Simulation summary

1. Σ99 (771)[1-10] symmetric tilt grain boundary in fcc Ir: DFT-r2SCAN shortest Ir-Ir contact 2.40 Å